At the r2SCAN+rVV10//rev-vdW-DF2 level, the reaction SiH4* + Cl* → SiH3* + HCl* on Ni/Si-terminated NiSi(111) precovered with 6.9 Cl per nm² (supercell area of 1.16 nm²) (remark: the same calculation in rev-vdW-DF2 missed its lab check on clean surfaces' barriers; the layer rearranges into a higher form than its reference, and a lower one may exist; the surface itself rearranges; DFT didn't follow the whole path) shows an activation energy relative to the separately adsorbed reactants of 1.49 eV.
At the PBE0-D3(BJ)/SMD//B3LYP-D4 level, the reaction H2O2 + GeF3(NH2) → NH3 + GeF3(OOH) in aqueous solution (1 M undissociated species in pure water, implicit solvent only) (remark: checked against only a few measurements) shows a Gibbs free energy change for the reaction at 25 °C of 35.5 kJ/mol.
According to r2SCAN+rVV10 on r2SCAN geometries, cleavage on the (101) plane of SiO2 [P41212] (α-cristobalite structure, cut between atomic planes 0.43 Å apart, with O outermost on both sides) (remark: not checked against measurements) has a sum of the unrelaxed surface energies of the two cleavage faces (γ_1 + γ_2) of 4.85 J/m² and an ideal cleavage strength (rigid separation, estimated at the opening where the r2SCAN stress peaks) of 38.6 GPa.
At the DFT-PBEsol level, Sb migration by the interstitial mechanism in BN [F-43m] (path: the lowest for long-range travel, charge +3) (remark: depends on the cell's size; not checked against measurements) shows a barrier height for migration of 6.17 eV.
According to r2SCAN+rVV10, the reaction O-H* + Mn(EtCp)2 → O-Mn(EtCp)* + EtCpH (first ligand exchange) on hydroxylated monoclinic HfO2(-111), with 2.3 terminal OH and 2.3 bridging OH per nm² (1.31 nm² cell) (remark: crowded by its periodic images) has a d(H–C) at the TS (bond formed) of 1.36 angstrom, a d(Mn–O) at the TS (bond formed) of 2.15 angstrom, a R(O-H) in the transition-state geometry, bond broken of 1.31 angstrom, a length of the shortest of 5 scissile Mn–C bonds in the TS geometry of 2.39 angstrom, a TS bond length r(Mn–C), longest of 5 bonds broken in the reaction of 3.25 angstrom and a lower bound on the imaginary vibrational wavenumber of the transition state of 1076 cm-1.
At the DFT-r2SCAN level, I diffusing interstitially in TiAlN2 [No. 141] (kick-out ground state (I substituting for N, the N ejected), highest-energy transition state of the three-dimensional diffusion network, 4 N, 2 Al and 2 Ti neighbours of I, Al atoms pushed off their sites) shows a net Bader charge of iodine of 0.08 e and an iodine atomic volume V from Bader partitioning of 17.3 Å^3.
According to DFT-HSE06, a-In-Ga-Zn-O (In:Ga:Zn = 1:4:1) containing an O_i defect (averaged over sites) (remark: a learned potential made the glass; not checked against measurements; it may sooner change its charge at most sites; a lower hop is often missed) has a lowest single-hop barrier (charge 0, the O-O bond passes to another pair of O) of 1.41 eV.
According to LAK on r2SCAN geometries, heavily lead-doped AlN (P63mc, 2.78% of the aluminum replaced, 1.3×10²¹ dopant atoms/cm³) (neutral dopants arranged periodically, fixed undoped r2SCAN cell, without spin-orbit interaction) (remark: not checked against measurements; one dopant per cell can't show mixed charge states) has a free carriers per dopant in the host bands of 0.00.
According to HSE06 on r2SCAN geometries, Sn on Si's site at the C core of the 90° Shockley partial in SiC [F-43m] (Burgers vector 1/6⟨112⟩, line along ⟨110⟩, glide plane (111), core structure: glide set, with the double-period reconstruction, one defect per 12.3 Å of line) (remark: the same calculation in r2SCAN missed its lab check in Si) has a dislocation binding energy of the defect with charge 0, positive if attractive of 1.00 eV.
At the rev-vdW-DF2 level, the reaction AlH3(N(CH3)3)* → AlH3* + N(CH3)3* on Al-terminated γ-TiAl(110) precovered with 3.7 N(CH3)2 per nm² (supercell area of 1.37 nm²) (remark: this method missed its lab check on clean surfaces' barriers; the barrier may be far too high, as the path may not begin at the reactant's lowest pose; the layer rearranges into a higher form than its reference, and a lower one may exist; the barrier may be far too high, as the top wasn't joined to the reactant; no saddle, as the path falls straight to the products) shows an energy of the highest point on the proposed path relative to the gas-phase reactant of -0.74 eV.
At the RPBE level, an isolated Mo adatom on C11b-phase MoSi2(001) with Si surface termination (bulk-truncated surface, most stable termination) (remark: not checked against measurements; its lowest form is Mo on Si's site plus Si adatom; this ideal face wouldn't be stable in equilibrium; may not be converged with the cell's size) shows an E_f^eff at 300 °C (relative to stoichiometric bulk) of 2.00 eV.
At the ωB97M-V//ωB97X-D3(BJ) level, the intermediate complex on the reactant side of the transition state for the gas-phase insertion Al(CH3)2Cl + SiHCl → Al(SiHClCH3)(CH3)Cl (2S+1 = 1) (remark: not checked against measurements) shows an enthalpy relative to the separated reactants at 298 K of -104.2 kJ/mol.
At the PBEsol ΔSCF on r2SCAN+rVV10 geometries level, a C atom (in CO; bonded to O, and to Ti of the surface) of the adsorbed product of the step W(CO)6 → W(CO)5* + CO* on TiN(100) (clean surface) (adsorbate coverage of 0.86 per nm²) (remark: its lab check passed, but had no case like this; the program warned about the relaxation's electronic state; the product may have lower forms) shows a C 1s binding energy (referenced to the Fermi level, calibrated to one measured line) of 285.95 eV.
According to rev-vdW-DF2, the dissociation of SiH3Cl* into SiH2Cl* and H* on the Si-terminated NbSi2(10-12) surface precovered with 13.7 Si atoms/nm² (supercell area of 1.53 nm²) (remark: this method missed its lab check on clean surfaces' barriers; the surface itself rearranges; the layer has a lower arrangement that the search missed) has a reverse activation barrier from the separately adsorbed products of 1.34 eV.
At the r2SCAN+rVV10 level, the etch step *Ta + *OH + HI(g) → *Ta-I + H2O(g) (HI turning OH into H2O) on amorphous Ta2O5 with 4.7 OH per nm² (at a site with one Ta that starts bonded to O at 1.86, O at 1.90, O at 1.93, O at 1.97, O at 2.16 and O at 2.17 Å, 1.27 nm² cell) (remark: not checked against measurements; a higher saddle may lie on the way; one patch of a glass that a learned potential made; the saddle covers only a later part of the step; the saddle covers only part of the step; the surface is metastable, as it has a lower form) shows a reverse barrier from the adsorbed products of 0.07 eV.
At the r2SCAN+rVV10//rev-vdW-DF2 level, the reaction NH3* + F* → NH2* + HF* on Ru(0001) precovered with 13.8 O per nm² (supercell area of 1.02 nm²) (remark: not checked against measurements; the layer rearranges into a higher form than its reference, and a lower one may exist) shows a ΔE of reaction with adsorbates at infinite separation of -0.15 eV.
According to LC-ωPBE-D3(BJ)/SMD//B3LYP-D4 with no outer waters, the aqueous equilibrium [In(C2H8N2)2(H2O)2]³⁺ + C2H8N2 ⇌ [In(C2H8N2)3]³⁺ + 2 H2O (ligand, in any protonation state: ethylenediamine) (remark: the same calculation in ωB97M-V/SMD missed its lab check; the method's mean absolute error on like measurements is 10.4 log units) has a log10 of the stability constant at 25 °C of 15.2.
At the r2SCAN molecular dynamics level, the recoil ejection of SiBr3 from the surface of surface formed when 8.5 Br atoms per nm² are added to clean Si(100) with p(2×2) dimer buckling (COM kick to SiBr3 along the outward normal, 1 Si-Si bond to slab, group's Si at depth 1.48 Å from topmost atom, A_cell = 1.18 nm², T = 0 K) (remark: this method missed its lab check on differences between elements' cohesive energies; may be off, as the trajectory didn't conserve energy well; the threshold for a recoil of one of its atoms alone could be quite different) shows a threshold recoil energy E_th of 2.58 eV and a threshold recoil energy / frozen-atom removal energy of 1.10.
According to DFT-r2SCAN, an O atom (bonded to 3 In; 3.06 Å from the defect) at interstitial H (charge -1; as H on metal; nearest metals In at 1.8 Å, In at 2.2 Å, In at 2.8 Å, In at 3.0 Å and In at 3.3 Å) in amorphous In-Zn oxide (In:Zn = 5:1) (remark: such values missed their lab check; a learned potential made the glass; the structure isn't a minimum in HSE06; usually not the lowest form at this charge) has a ¹⁷O C_Q of 4.07 MHz and an asymmetry parameter of the nuclear quadrupole interaction of 0.51.
At the DFT-r2SCAN level, TiSi2 (Strukturbericht C54), (113) twin boundary, Ni on Ti site (one solute atom per 0.72 nm², substituted for Ti lying 3.5 Å from the boundary plane, a and c taken as the shortest and longest axes) (remark: not checked against measurements) shows a segregation energy relative to a substitutional site in bulk TiSi2 (negative = favorable segregation) of -0.44 eV.
According to r2SCAN ΔSCF on r2SCAN+rVV10 geometries, a C atom (in C4H13N2Si; bonded to 3 H and N; one of 4 alike) of the adsorbed product of the step O-H* + SiH(NMe2)3 → O-SiH(NMe2)2* + HNMe2 on hydroxylated ZnO(10-10) surface of wurtzite with 3.0 terminal OH, 3.0 bridging OH and 3.0 H2O molecules per nm² (adsorbate coverage of 0.75 per nm²) (remark: not checked against measurements; the product may have lower forms) has a C 1s core-level shift relative to C bonded to 3 H and N in gas-phase SiH(NMe2)3 of -0.70 eV, a C 1s core-electron binding-energy shift excluding final-state relaxation, relative to C coordinated by 3 H and N in gas-phase SiH(NMe₂)₃ of 0.29 eV and a ΔE_FS, final-state part of the C 1s CLS referenced to C bound to 3 H and N in gaseous HSi(NMe2)3 of -0.99 eV.
According to rev-vdW-DF2//r2SCAN+rVV10, the removal of one surface atom as SiCl4(g) on initially bare Si0.5Ge0.5(100), with buckled dimers (p(2×2)), after adsorbing 8.2 Cl per nm² (1.23 nm² cell) (remark: not checked against measurements; a rebuilt layer, which a real surface needn't reach; an upper bound; one random arrangement of the alloy) has an E_removal (easiest site found, any ligands from the surface) of 2.19 eV.
At the DFT-r2SCAN level, chromium on a rhenium site at an I2-type (0001) stacking fault in Re [No. 194] shows a Bader charge of Cr at the site nearest the fault plane of 0.74 e, a d_NN(Cr), site closest to fault plane of 2.715 angstrom, a Bader charge of Cr far from the fault of 0.75 e, a shortest interatomic distance to Cr at a site far from the fault of 2.728 angstrom and a V_rel (far from the fault) of -1.4 Å^3.
According to DD-PBE0 on HSE06 geometries, a C dopant on an Al site neighboring an Al vacancy defect in corundum (Al2O3) (charge +3, spin 5/2, about C1 symmetry, nucleus: C with 3 O at 1.28 to 1.29 Å, part of the defect, 6.87 Å from the atom with the most spin) has an isotropic ¹³C hyperfine coupling constant of 0.01 MHz, a ¹³C anisotropic hyperfine parameter b (A∥ = a + 2b) of 0.21 MHz and a Voronoi spin population of the atom of 0.000 electrons.